DFT results

Compound, Space group, Theory, Formation energy from the elements [eV per atom]
Eu4CdSTe4, R3m, GGA-PBEsol, -1.5
rhombohedral La2Ir3Ga, "R-3m, no. 166", GGA-PBEsol, -0.7